DFT results

Formula & Space group & Theory & Density of states within about 0.4 eV of the Fermi energy [states/eV per atom] \\
\hline
Ni2Si3 & P63/mmc & OFR2 & 0.277 \\